First-principles data

NbV<sub>5</sub>Ir<sub>2</sub> (P-4m2) by GGA-PBEsol → formation energy from the elements -0.5 eV/atom
BaMg2O3 (P-3m1) by GGA-PBEsol → formation energy from the elements -2.4 eV/atom
rhombohedral Hg4SSeTe2 (R3m, no. 160) by AM05 (remark: doubtful: it includes the strain energy of another functional's geometry) → formation energy from the elements -0.2 eV/atom
Mg<sub>6</sub>ZnSe<sub>3</sub>Te<sub>4</sub> (R3m) by HSE06 hybrid DFT → formation energy from the elements -1.1 eV/atom